amorphous SiO<sub>2</sub> surface bearing 4.1 OH groups per nm², reaction Ru(chd)(CO)3 → Ru(chd)(CO)2* + CO (Ru(chd)(CO)3 = tricarbonyl(1,3-cyclohexadiene)ruthenium) at a full inhibitor layer of (dimethylamino)trimethylsilane (bound by SiMe3(NMe2) + H* → SiC3H9* + C2H7N; 2.8 per nm²), less one molecule per cell,, 1.45 nm² cell, gas at 10 Pa; transition-state theory on optB88-vdW//r2SCAN+rVV10 (remark: not checked against measurements; one patch of a glass that a learned potential made; the slab has a lower form; with estimated vibrations); Arrhenius activation energy E<sub>a</sub> with the adsorbed state as initial state, T = 250 °C 1.61 eV; log10 of the rate constant from the adsorbed state in s⁻¹ at 250 °C -1.5; log10 γ (γ = reaction probability per collision) at 250 °C -12.4